- tantalum pentoxide [Pmm2, no. 25], +3.6% biaxial strain in the (001) plane: PBEsol lattice constant a 3.972 Å, lattice constant b 7.574 Å, lattice constant c 6.070 Å, density 8.037 g/cm³, mean distance to the nearest neighbour 1.963 Å, shortest distance from O to its first shell of neighbours 1.922 Å [lab value: unstrained Ta2O5 (phase not stated): density = 8.2 g/cm³ (given as specific gravity)]
- LaH$_2$F [P6/mmm, no. 191], -2% uniaxial strain along [11-20]: PBEsol lattice constant a 4.137 Å, lattice constant c 4.613 Å, density 3.937 g/cm³, mean distance to the nearest neighbour 2.323 Å, shortest distance from La to its first shell of neighbours 2.306 Å, longest distance from La to its first shell of neighbours 2.387 Å